Computed values

compound	symmetry	case	method	remark	net magnetic moment [μB/atom]
MnFeSb	P-62m	-	AM05	-	1.6
KVSb4	Pnma, orthorhombic	-	GGA-PBE	-	0.0
VCr2O6	Cmmm, orthorhombic	-	GGA-PBEsol	-	0.6
SrPbCrNbO6	F-43m, cubic	-	r2SCAN meta-GGA	-	0.3
LaGdO3	P3m1, trigonal	+2% biaxial strain in the (0001) plane	PW91	-	1.4
Fe2Pt2Ni	I4mm, tetragonal	on the lattice of Fe2Co2Ni	vdW-DF-cx	-	0.9
TiVO4	P-421m, tetragonal	+1.5% biaxial strain in the (001) plane, other dimensions held	GGA-PBEsol	-	0.2
D88 V5Si3	-	-	RPBE	-	0.1
CdMn3Te4	P-3m1, trigonal	+1% uniaxial strain along [11-20]	GGA-PBE	not the ground state	1.6
RbFeTe2	C2/c, monoclinic	+1.5% biaxial strain in the (100) plane	r2SCAN meta-GGA	-	0.0
ScZr4Ni5Sn5	R3m, rhombohedral	-	GGA-PBE	-	0.0
Co2Pd	P-3m1	-	r2SCAN meta-GGA	-	1.4